[r2SCAN+U] Cs2KNiF6 (#225): formation energy = -2.66 eV/atom
[r2SCAN+rVV10] TlNiCl3 (#166): formation energy = -1.17 eV/atom